Calculated properties

| Compound | Space group | Case | Method | Remark | Result |
|---|---|---|---|---|---|
| Cu4Sc2YMg | #166 | neutral B in an interstitial position (B_i), 32-atom simulation cell | r2SCAN | doubtful | density of states within about 0.4 eV of the Fermi energy 0.590 states/eV per atom |
| ScTe | Fm-3m | - | PBEsol+SOC | - | density of states within about 0.4 eV of the Fermi energy 0.843 states/eV per atom |
| Ru5Ni3 | P3m1 | - | HSE06 | - | theoretical band gap Eg 0.00 eV |
| (110) NiPtCo3Fe5 surface | #99 | film thickness 7.7 Å | r2SCAN | - | surface energy σ 2.39 J/m2 |